DFT results

Task: estimate the r2SCAN result for Ru4C (R-3m).
Answer: formation energy per atom 0.28 eV per atom

Q: What does r2SCAN+rVV10 give for Nd$_2$Pd$_3$Sb$_4$ (Pcca)?
A: The formation energy per atom is -0.93 eV per atom.

Task: estimate the r2SCAN result for Fe2HfSi (Fm-3m).
Answer: formation energy per atom -0.34 eV per atom

Task: estimate the r2SCAN result for BNi$_7$ (R$\bar{3}$).
Answer: formation energy per atom 0.01 eV per atom